Simulation summary

## ZrO$_{2}$(100) [P4$_{2}$/nmc] grown on SiO$_{2}$(10-10) [P3$_{2}$21]
r²SCAN+rVV10 results
shortest interfacial contact distance: 1.62 Å

## TbHg(111) [Pm-3m] grown on 6H SiC(0001)B
r²SCAN+rVV10 results
shortest interfacial contact distance: 2.38 Å
interfacial dipole: -1.76 eV

## I41md NbAs(001) on P-43m Cu3TaSe4(100)
r²SCAN+rVV10 results
shortest interfacial contact distance: 3.36 Å
interfacial dipole: 0.06 eV

## BaAu$_{2}$P$_{4}$(001) [Fddd] grown on InSb(110) [F-43m]
r²SCAN+rVV10 results
shortest interfacial contact distance: 2.81 Å

## NbAs(001) [I4$_{1}$md] grown on Ag$_{2}$BaS$_{2}$(10-11) [P-3m1]
r²SCAN+rVV10 results
shortest interfacial contact distance: 2.75 Å
interfacial dipole: 0.32 eV

## NbAs(001) [I4$_{1}$md] grown on LiF(100) [Fm-3m]
r²SCAN+rVV10 results
shortest interfacial contact distance: 3.11 Å
interfacial dipole: 0.08 eV

## TiSb$_{2}$(112) [I4/mcm] grown on SiC(111)B [F-43m]
r²SCAN+rVV10 results
shortest interfacial contact distance: 2.16 Å

## CdAs$_{2}$(100) [I4$_{1}$22] grown on ZnSe(111)A [F-43m]
r²SCAN+rVV10 results
shortest interfacial contact distance: 2.52 Å

## MgO(100) [Fm-3m] grown on BP(100) [F-43m]
r²SCAN+rVV10 results
shortest interfacial contact distance: 1.56 Å
interfacial dipole: -2.67 eV

## CuSe$_{2}$(010) [Pnnm] grown on GeO$_{2}$(10-10) [P3$_{1}$21]
r²SCAN+rVV10 results
shortest interfacial contact distance: 1.94 Å
interfacial dipole: -0.78 eV

## P63/mmc CuS(0001) on P3121 GaPO4(0001)
r²SCAN+rVV10 results
shortest interfacial contact distance: 1.94 Å

## CuS(0001) [P6$_{3}$/mmc] grown on AlF$_{3}$(10-11) [R-3c]
r²SCAN+rVV10 results
shortest interfacial contact distance: 2.62 Å
interfacial dipole: -0.08 eV

## SrMnO$_{3}$(100) [Pm-3m] grown on Ga$_{2}$AsP(001) [P-4m2] [zincblende (100)]
r²SCAN+rVV10 results
shortest interfacial contact distance: 1.59 Å

## P63/mmc C(0001) on P-62m TaN(11-20)
r²SCAN+rVV10 results
remark: this method missed its lab check
shortest interfacial contact distance: 3.26 Å
junction contact potential: -0.81 eV

## P63/mmc CuS(0001) on P63/mmc Al5C3N(0001)
r²SCAN+rVV10 results
shortest interfacial contact distance: 2.11 Å
interfacial dipole: 1.43 eV

## CuS(0001) [P6$_{3}$/mmc] grown on CdTe(110) [F-43m]
r²SCAN+rVV10 results
shortest interfacial contact distance: 2.63 Å
interfacial dipole: 0.62 eV

## C(111) [Fd-3m] grown on MoS$_{2}$(0001) [R3m]
r²SCAN+rVV10 results
shortest interfacial contact distance: 3.13 Å

## BaSnF6(11-20)/BiPO4(10-10) junction
r²SCAN+rVV10 results
shortest interfacial contact distance: 2.51 Å

## Mo$_{2}$C(010) [Pbcn] grown on GeSe(100) [Pnma]
r²SCAN+rVV10 results
shortest interfacial contact distance: 2.00 Å
interfacial dipole: 0.53 eV

## NbP(001) [I4$_{1}$md] grown on BPO$_{4}$(100) [I-4]
r²SCAN+rVV10 results
shortest interfacial contact distance: 3.01 Å
interfacial dipole: 0.09 eV

## CuS(0001) [P6$_{3}$/mmc] grown on MgPSe$_{3}$(0001) [R-3]
r²SCAN+rVV10 results
shortest interfacial contact distance: 2.74 Å
interfacial dipole: 1.09 eV

## MgAl$_{2}$O$_{4}$(100) [Fd-3m] grown on SrO(100) [Fm-3m]
r²SCAN+rVV10 results
shortest interfacial contact distance: 1.94 Å

## W$_{2}$C(010) [Pbcn] grown on AlF$_{3}$(01-12) [R-3c]
r²SCAN+rVV10 results
shortest interfacial contact distance: 2.15 Å
interfacial dipole: -1.51 eV

## Mo$_{2}$C(010) [Pbcn] grown on Ca$_{2}$Ga$_{2}$O$_{5}$(010) [Ima2]
r²SCAN+rVV10 results
shortest interfacial contact distance: 1.99 Å
interfacial dipole: -0.12 eV